{"compound": "Rb₄Au₆S₅", "space_group": "P6̄2c", "method": "r²SCAN+rVV10", "field gradient Vzz (Au) [×10²¹ V/m²]": -51.1, "field gradient's asymmetry (Au)": 0.21, "quadrupole coupling size (Au) [MHz]": 676, "highest NQR line (Au) [MHz]": 341}
{"compound": "AgAuAl2Te4", "space_group": "I-42m", "method": "r²SCAN+rVV10", "field gradient Vzz (Au) [×10²¹ V/m²]": -6.34, "field gradient's asymmetry (Au)": 0.00, "quadrupole coupling size (Au) [MHz]": 83.9, "highest NQR line (Au) [MHz]": 42.0}
{"compound": "PuAuBi₂", "space_group": "P4/nmm", "method": "r²SCAN+rVV10", "field gradient Vzz (Au) [×10²¹ V/m²]": -6.66, "field gradient's asymmetry (Au)": 0.00, "quadrupole coupling size (Au) [MHz]": 88.1, "highest NQR line (Au) [MHz]": 44.0}
{"compound": "LaPd₂Pt", "space_group": "P4/mmm", "method": "r2SCAN", "field gradient Vzz (Pt) [×10²¹ V/m²]": -24.6, "field gradient's asymmetry (Pt)": 0.00}
{"compound": "La₂MgIrO₆", "space_group": "R3̄", "method": "r2SCAN", "field gradient Vzz (Ir) [×10²¹ V/m²]": -26.0, "field gradient's asymmetry (Ir)": 0.87, "quadrupole coupling size (Ir) [MHz]": 513, "highest NQR line (Ir) [MHz]": 287}
{"compound": "Hg₂Os₂O₇", "space_group": "Fd3̄m", "method": "r2SCAN", "field gradient Vzz (Hg) [×10²¹ V/m²]": -25.9, "field gradient's asymmetry (Hg)": 0.07, "quadrupole coupling size (Hg) [MHz]": 242, "highest NQR line (Hg) [MHz]": 121, "field gradient Vzz (Os) [×10²¹ V/m²]": -5.03, "field gradient's asymmetry (Os)": 0.52}
{"compound": "MgIr₃B", "space_group": "R3̄m", "method": "r2SCAN", "field gradient Vzz (Ir) [×10²¹ V/m²]": -21.9, "field gradient's asymmetry (Ir)": 0.71}
{"compound": "La₃Ir₂Cu₄", "space_group": "C2/m", "method": "r2SCAN", "field gradient Vzz (Ir) [×10²¹ V/m²]": 22.5, "field gradient's asymmetry (Ir)": 0.46, "quadrupole coupling size (Ir) [MHz]": 444, "highest NQR line (Ir) [MHz]": 230}
{"compound": "Hf2ZrIrAu2Ga3", "space_group": "Amm2", "method": "r2SCAN", "field gradient Vzz (Au) [×10²¹ V/m²]": -8.51, "field gradient's asymmetry (Au)": 0.19, "quadrupole coupling size (Au) [MHz]": 113, "highest NQR line (Au) [MHz]": 56.6}
{"compound": "Pd6Au2In", "space_group": "C2/m", "method": "r2SCAN", "field gradient Vzz (Au) [×10²¹ V/m²]": -4.96, "field gradient's asymmetry (Au)": 0.03, "quadrupole coupling size (Au) [MHz]": 65.7, "highest NQR line (Au) [MHz]": 32.8}
{"compound": "Hf₄MnIr₃", "space_group": "I4/mmm", "method": "r2SCAN", "field gradient Vzz (Hf) [×10²¹ V/m²]": 5.52, "field gradient Vzz (Mn) [×10²¹ V/m²]": -0.02}
{"compound": "Rb₂CuHgCl₅", "space_group": "Cmc2₁", "method": "r²SCAN+rVV10", "field gradient Vzz (Hg) [×10²¹ V/m²]": -15.7, "field gradient's asymmetry (Hg)": 0.53}
{"compound": "HgCrIrO₆", "space_group": "C2", "method": "r2SCAN", "field gradient Vzz (Ir) [×10²¹ V/m²]": 7.78, "field gradient's asymmetry (Ir)": 0.98, "quadrupole coupling size (Ir) [MHz]": 153, "highest NQR line (Ir) [MHz]": 88.1}
{"compound": "FrNaHgF₆", "space_group": "P312", "method": "r2SCAN", "field gradient Vzz (Hg) [×10²¹ V/m²]": 1.55, "field gradient's asymmetry (Hg)": 0.00, "quadrupole coupling size (Hg) [MHz]": 14.5, "highest NQR line (Hg) [MHz]": 7.26}
{"compound": "Ca₄PtAu", "space_group": "C2/c", "method": "r2SCAN", "field gradient Vzz (Pt) [×10²¹ V/m²]": -13.0, "field gradient's asymmetry (Pt)": 0.56, "field gradient Vzz (Au) [×10²¹ V/m²]": 7.29, "field gradient's asymmetry (Au)": 0.00, "quadrupole coupling size (Au) [MHz]": 96.4, "highest NQR line (Au) [MHz]": 48.2}
{"compound": "SrLaPt₈B₂", "space_group": "P6/mmm", "method": "r2SCAN", "field gradient Vzz (B) [×10²¹ V/m²]": -0.28, "quadrupole coupling size (B) [MHz]": 0.273, "highest NQR line (B) [MHz]": 0.137}
{"compound": "MgCrIr₄Ga₂", "space_group": "P4/mmm", "method": "r2SCAN", "field gradient Vzz (Cr) [×10²¹ V/m²]": 0.60}
{"compound": "Rb₃TlOs₂O₈", "space_group": "P3̄m1", "method": "r2SCAN", "field gradient Vzz (Tl) [×10²¹ V/m²]": -3.18, "field gradient's asymmetry (Tl)": 0.12, "field gradient Vzz (Os) [×10²¹ V/m²]": -2.48, "field gradient's asymmetry (Os)": 0.12, "quadrupole coupling size (Os) [MHz]": 51.7, "highest NQR line (Os) [MHz]": 25.9}
{"compound": "La8IrGa3", "space_group": "P63mc", "method": "r2SCAN", "field gradient Vzz (Ir) [×10²¹ V/m²]": 23.8, "field gradient's asymmetry (Ir)": 0.00, "quadrupole coupling size (Ir) [MHz]": 469, "highest NQR line (Ir) [MHz]": 235}
{"compound": "LaPdAuGe2", "space_group": "P4/nmm", "method": "r2SCAN", "field gradient Vzz (Au) [×10²¹ V/m²]": -11.2, "field gradient's asymmetry (Au)": 0.00}
{"compound": "AgBiPtTe₃", "space_group": "Pnma", "method": "r²SCAN+rVV10", "field gradient Vzz (Pt) [×10²¹ V/m²]": 17.2, "field gradient's asymmetry (Pt)": 0.40}
{"compound": "La8IrAu2C", "space_group": "P-1", "method": "r2SCAN", "field gradient Vzz (Ir) [×10²¹ V/m²]": -45.9, "field gradient's asymmetry (Ir)": 0.41, "quadrupole coupling size (Ir) [MHz]": 906, "highest NQR line (Ir) [MHz]": 465, "field gradient Vzz (Au) [×10²¹ V/m²]": -13.4, "field gradient's asymmetry (Au)": 0.69}
{"compound": "BaCa2Pt", "space_group": "Cmcm", "method": "r2SCAN", "field gradient Vzz (Pt) [×10²¹ V/m²]": -14.5, "field gradient's asymmetry (Pt)": 0.95}
{"compound": "thallium hexachloroosmate", "space_group": "I4/mmm", "method": "r²SCAN+rVV10", "field gradient Vzz (Os) [×10²¹ V/m²]": 33.1, "field gradient's asymmetry (Os)": 0.00, "quadrupole coupling size (Os) [MHz]": 687, "highest NQR line (Os) [MHz]": 344}
{"compound": "Nb₆Ru₅Ir", "space_group": "Cm", "method": "r2SCAN", "field gradient Vzz (Ir) [×10²¹ V/m²]": -8.43, "field gradient's asymmetry (Ir)": 0.40, "quadrupole coupling size (Ir) [MHz]": 166, "highest NQR line (Ir) [MHz]": 85.3}
{"compound": "Ir6Sn5B2", "space_group": "P-62m", "method": "r2SCAN", "field gradient Vzz (Ir) [×10²¹ V/m²]": -13.3, "field gradient's asymmetry (Ir)": 0.93, "quadrupole coupling size (Ir) [MHz]": 262, "highest NQR line (Ir) [MHz]": 149}
{"compound": "Sr2AuSn3", "space_group": "Fmmm", "method": "r2SCAN", "field gradient Vzz (Au) [×10²¹ V/m²]": 21.5, "field gradient's asymmetry (Au)": 0.03, "quadrupole coupling size (Au) [MHz]": 284, "highest NQR line (Au) [MHz]": 142}
{"compound": "KAg₂IrCl₆", "space_group": "R3̄", "method": "r²SCAN+rVV10", "field gradient Vzz (Ir) [×10²¹ V/m²]": 0.43, "field gradient's asymmetry (Ir)": 0.00, "quadrupole coupling size (Ir) [MHz]": 8.43, "highest NQR line (Ir) [MHz]": 4.21}
{"compound": "VRhIr", "space_group": "Cmcm", "method": "r2SCAN", "field gradient Vzz (Ir) [×10²¹ V/m²]": 6.11, "field gradient's asymmetry (Ir)": 0.98, "quadrupole coupling size (Ir) [MHz]": 121, "highest NQR line (Ir) [MHz]": 69.2}
{"compound": "NaCaHgF6", "space_group": "P42nm", "method": "r2SCAN", "field gradient Vzz (Hg) [×10²¹ V/m²]": 24.8, "field gradient's asymmetry (Hg)": 0.25, "quadrupole coupling size (Hg) [MHz]": 232, "highest NQR line (Hg) [MHz]": 117}
{"compound": "CsIrPbH6", "space_group": "P3m1", "method": "r2SCAN", "field gradient Vzz (Ir) [×10²¹ V/m²]": -8.01, "field gradient's asymmetry (Ir)": 0.00}
{"compound": "Sc₃Ir₂", "space_group": "P3̄m1", "method": "r2SCAN", "field gradient Vzz (Ir) [×10²¹ V/m²]": -9.58, "field gradient's asymmetry (Ir)": 0.00, "quadrupole coupling size (Ir) [MHz]": 189, "highest NQR line (Ir) [MHz]": 94.5}